- NiAl (space group Pm-3m), Au-for-Ni substitution: PBEsol on r2SCAN geometries (remark: not checked against measurements) E_sol(Au), μ_Au = E_bulk(Au), μ_Ni = E_bulk(Ni) 1.03 eV
- amorphous Si4O5N2, one CO molecule, at one cell's lowest site, centred 2.68 Å from the nearest atom of the undisturbed glass, closest contact C to O 2.64 Å: r2SCAN+rVV10 (remark: not checked against measurements; a learned potential made the glass; for the intact gas, which may also react with the glass) solution energy (relative to the free gas, negative if bound) -0.19 eV, ΔZPE of dissolution 0.05 eV
- Co (space group Fm-3m), N in an interstitial position, FM, lowest-energy site, N coordinated by 6 Co, relative to N2 gas: r2SCAN on rescaled RPBE geometries (remark: the same calculation in RPBE missed its lab check on heats of solution; this functional tends to overestimate metals' moments) energy of solution ΔE_sol (ZPE not included) 1.12 eV, ZPE-corrected solution energy (ZPE from RPBE) 1.14 eV
- TiN (space group Fm-3m), O in an interstitial position, ground-state configuration, O adjacent to 4 Ti and 4 N, for H2O reacting to give dissolved O and free H2: r²SCAN (remark: not checked against measurements) energy of solution ΔE_sol (ZPE not included) 4.47 eV, E_sol (with ZPE) 4.29 eV